Calculated properties

compound; system; theory; remark; result
Ge(001)-(2×1), bare except at the reaction site; "reaction Al(CH3)2* → AlCH3* + CH3* (decomposition of an adsorbed fragment; the group's CH3 moves to a surface Ge atom that is three or more bonds from its site, and its Al atom bonds to a surface Ge atom that is bonded to its site) at neighbouring atoms of two dimers in one row (Ge-Al(CH3)2 and Ge-CH3), A = 2.56 nm² per surface cell"; transition-state theory on r2SCAN+rVV10; "this method missed its lab check on barriers; a higher saddle may lie on the way; may be too high, as neighbouring dimers tilt alike at a saddle; the surface rearranged as it relaxed"; "log k (base 10, s⁻¹) relative to an intermediate as the starting state, T = 300 °C 6.9; log k (base 10, s⁻¹) relative to an intermediate as the starting state, T = 400 °C 7.8; log k (base 10, s⁻¹) relative to an intermediate as the starting state, T = 500 °C 8.5"
bare Si(100), with buckled dimers (p(2×2)); "reaction SiCl3* → SiCl2* + Cl* (further dissociation; following Si2Cl6 → SiCl3* + SiCl3*; the grafted Si is bonded to one Si of the surface; SiCl3 = trichlorosilyl), A = 1.18 nm² per surface cell"; transition-state theory on rev-vdW-DF2//r2SCAN+rVV10; "not checked against measurements; the path was followed in a higher electronic state"; "base-10 logarithm of the barrier-crossing rate constant in s⁻¹ at 100 °C 3.8; base-10 logarithm of the barrier-crossing rate constant in s⁻¹ at 200 °C 5.8; base-10 logarithm of the barrier-crossing rate constant in s⁻¹ at 300 °C 7.1; base-10 logarithm of the barrier-crossing rate constant in s⁻¹ at 400 °C 8.1"
α-cristobalite SiO2(101) slab with 4.9 single Si–OH groups per square nanometer of surface; "reaction O-Hf(OiPr)3* → O-Hf(OH)(OiPr)2* + MeCH=CH2 (alkene elimination; following O-H* + Hf(OiPr)4 → O-Hf(OiPr)3* + iPrOH; the grafted Hf is bonded to one O and one OH of the surface), in-plane supercell area of 1.63 nm²"; transition-state theory on r2SCAN+rVV10; not checked against measurements; "common logarithm of the barrier-crossing rate coefficient in s⁻¹ at 100 °C -7.5; common logarithm of the barrier-crossing rate coefficient in s⁻¹ at 200 °C -3.2; common logarithm of the barrier-crossing rate coefficient in s⁻¹ at 300 °C -0.4; common logarithm of the barrier-crossing rate coefficient in s⁻¹ at 400 °C 1.5"
bare Cu(111) surface; "reaction ZnEt* → Zn* + Et* (further dissociation; following ZnEt2 → ZnEt* + Et*; the grafted Zn is bonded to three Cu of the surface), A = 0.88 nm² per surface cell"; transition-state theory on RPBE//r2SCAN+rVV10; "not checked against measurements; other bonds change too"; "base-10 logarithm of the barrier-crossing rate constant in s⁻¹ at 100 °C -5.2; base-10 logarithm of the barrier-crossing rate constant in s⁻¹ at 200 °C -1.5; base-10 logarithm of the barrier-crossing rate constant in s⁻¹ at 300 °C 0.9; base-10 logarithm of the barrier-crossing rate constant in s⁻¹ at 400 °C 2.6"
β-Si3N4(10-10) with 4.5 NH2 and 4.5 NH per nm²; reaction NH2* + H2S → SH* + NH3 (surface group's replacement), 1.32 nm² cell; transition-state theory on ωB97M-V//r2SCAN+rVV10 with a CCSD(T) cluster correction; "not checked against measurements; this method's largest rise lies between other states"; "log k (base 10, s⁻¹) relative to an intermediate as the starting state, T = 100 °C -1.4; log k (base 10, s⁻¹) relative to an intermediate as the starting state, T = 200 °C 1.5"
pristine AlN(10-10); "reaction PH3(g) → PH2* + H* (dissociative adsorption; PH2 goes to the Al atom and H to the N atom) at two top atoms that face each other across a trough (bare Al and bare N), in-plane supercell area of 1.23 nm²"; transition-state theory on r2SCAN+rVV10; this method missed its lab check on barriers; "common logarithm of the rate coefficient in s⁻¹ for reaction from the adsorbed state at T = 1100 °C 12.3; common logarithm of the rate coefficient in s⁻¹ for reaction from the adsorbed state at T = 1350 °C 12.5; common logarithm of the rate coefficient in s⁻¹ for reaction from the adsorbed state at T = 1600 °C 12.6"
hydroxylated monoclinic HfO2(-111), with 2.3 terminal OH and 2.3 bridging OH per nm²; "reaction O-H* + O-SiH2(NEt2)* → (O)2SiH2* + HNEt2 (later ligand exchange; following O-H* + SiH2(NEt2)2 → O-SiH2(NEt2)* + HNEt2; the grafted Si is bonded to one O of the surface), 1.31 nm² cell"; transition-state theory on rev-vdW-DF2//r2SCAN+rVV10; "r2SCAN+rVV10 missed its lab check on barriers; other bonds change too; the products lie above the transition state"; "common logarithm of the barrier-crossing rate coefficient in s⁻¹ at 100 °C 5.1; common logarithm of the barrier-crossing rate coefficient in s⁻¹ at 200 °C 6.8; common logarithm of the barrier-crossing rate coefficient in s⁻¹ at 300 °C 7.8; common logarithm of the barrier-crossing rate coefficient in s⁻¹ at 400 °C 8.6"
bare W(110) surface; "reaction NH2* → NH* + H* (ligand's decomposition on a metal; following NH3 → NH2* + H), A = 1.13 nm² per surface cell"; transition-state theory on RPBE//r2SCAN+rVV10; not checked against measurements; "base-10 logarithm of the barrier-crossing rate constant in s⁻¹ at 100 °C 6.5; base-10 logarithm of the barrier-crossing rate constant in s⁻¹ at 200 °C 7.9; base-10 logarithm of the barrier-crossing rate constant in s⁻¹ at 300 °C 8.9; base-10 logarithm of the barrier-crossing rate constant in s⁻¹ at 400 °C 9.5"
hydroxylated α-Al2O3(0001), with 15.3 bridging OH per nm²; "reaction O-Al(OiPr)2* + H2O → O-Al(OH)(OiPr)* + iPrOH (co-reactant's ligand exchange; following O-H* + Al(OiPr)3 → O-Al(OiPr)2* + iPrOH; the grafted Al is bonded to one O and two OH of the surface), 1.37 nm² cell"; transition-state theory on ωB97M-V//r2SCAN+rVV10; "r2SCAN+rVV10 missed its lab check on barriers; the products lie above the transition state"; "log10 of the rate coefficient in s⁻¹ for crossing the barrier out of the adsorbed state at 300 °C 9.5; log10 of the rate coefficient in s⁻¹ for crossing the barrier out of the adsorbed state at 400 °C 10.0"
clean GaP(001)-2×4 with heterodimers; "reaction PH2C(CH3)3(g) → PHC(CH3)3* + H* (dissociative adsorption; PHC(CH3)3 goes to the Ga atom and H to the P atom) at the two atoms of one dimer (bare Ga and bare P), in-plane supercell area of 2.36 nm²"; transition-state theory on rev-vdW-DF2//r2SCAN+rVV10; r2SCAN+rVV10 missed its lab check on barriers; "common logarithm of the rate coefficient in s⁻¹ for reaction from the adsorbed state at T = 400 °C 6.1; common logarithm of the rate coefficient in s⁻¹ for reaction from the adsorbed state at T = 550 °C 7.3; common logarithm of the rate coefficient in s⁻¹ for reaction from the adsorbed state at T = 700 °C 8.2"
bare Al(111) surface; "reaction TiCl3* → TiCl2* + Cl* (further dissociation; following TiCl4 → TiCl3* + Cl*; the grafted Ti is bonded to three Al of the surface), A = 1.10 nm² per surface cell"; transition-state theory on rev-vdW-DF2//r2SCAN+rVV10; "not checked against measurements; a lower path may exist"; "lg(k/s⁻¹), path start → TS, at 100 °C 5.7; lg(k/s⁻¹), path start → TS, at 200 °C 7.2; lg(k/s⁻¹), path start → TS, at 300 °C 8.1; lg(k/s⁻¹), path start → TS, at 400 °C 8.8"
bare Co(0001) surface; "reaction NMe2* → MeN=CH2* + H* (ligand's decomposition on a metal; following HNMe2 → NMe2* + H), A = 0.84 nm² per surface cell"; transition-state theory on RPBE//r2SCAN+rVV10; -; "base-10 logarithm of the barrier-crossing rate constant in s⁻¹ at 100 °C 3.6; base-10 logarithm of the barrier-crossing rate constant in s⁻¹ at 200 °C 5.6; base-10 logarithm of the barrier-crossing rate constant in s⁻¹ at 300 °C 6.9; base-10 logarithm of the barrier-crossing rate constant in s⁻¹ at 400 °C 7.9"
bare WO3(001) in the monoclinic phase; reaction WF6 → WF5* + F* (dissociative adsorption), A = 1.08 nm² per surface cell; transition-state theory on ωB97M-V//r2SCAN+rVV10; r2SCAN+rVV10 missed its lab check on barriers; "log10 of the rate coefficient in s⁻¹ for crossing the barrier out of the adsorbed state at 300 °C 6.5; log10 of the rate coefficient in s⁻¹ for crossing the barrier out of the adsorbed state at 400 °C 7.1"
bare wurtzite ZnO(10-10); reaction SiH(NMe2)3 → SiH(NMe2)2* + NMe2* (dissociative adsorption), 1.34 nm² cell; transition-state theory on rev-vdW-DF2//r2SCAN+rVV10; "r2SCAN+rVV10 missed its lab check on barriers; a lower path may exist; crowded by its periodic images; the saddle may be that of another motion"; "log10 of the rate coefficient in s⁻¹ for crossing the barrier out of the adsorbed state at 100 °C 8.8; log10 of the rate coefficient in s⁻¹ for crossing the barrier out of the adsorbed state at 200 °C 9.7; log10 of the rate coefficient in s⁻¹ for crossing the barrier out of the adsorbed state at 300 °C 10.2; log10 of the rate coefficient in s⁻¹ for crossing the barrier out of the adsorbed state at 400 °C 10.7"
clean Si0.75Ge0.25(001)-(2×1) strained to Si (−1.0%); reaction Te (adatom) + Si (top layer) → Te (top layer) + Si (adatom) (an adatom's exchange into the top layer), A = 2.36 nm² per surface cell; transition-state theory on HSE06-D3(BJ)//r2SCAN+rVV10; "not checked against measurements; a bare dimer is flat rather than buckled in some state; one random arrangement of the alloy; this method's largest rise lies between other states"; "log k (base 10, s⁻¹) relative to an intermediate as the starting state, T = 400 °C -0.8; log k (base 10, s⁻¹) relative to an intermediate as the starting state, T = 600 °C 2.4; log k (base 10, s⁻¹) relative to an intermediate as the starting state, T = 800 °C 4.4; log k (base 10, s⁻¹) relative to an intermediate as the starting state, T = 1000 °C 5.7"
(110)-oriented RuO2 with a clean surface; "etch step *OH + *OH → *O + H2O(g) (H2O forming from OH and a neighbouring OH; once the site has reacted with 2 HF), surface area of 1.18 nm² per cell"; transition-state theory on RPBE//r2SCAN+rVV10; "not checked against measurements; its electronic state is in doubt; r2SCAN+rVV10's magnetism here may be an artefact; the initial surface may have a lower form; the products lie above the transition state"; "log10 of the first-order rate constant k (s⁻¹) for crossing the barrier at 25 °C -14.9; log10 of the first-order rate constant k (s⁻¹) for crossing the barrier at 250 °C -2.6; log10 of the first-order rate constant k (s⁻¹) for crossing the barrier at 600 °C 4.0"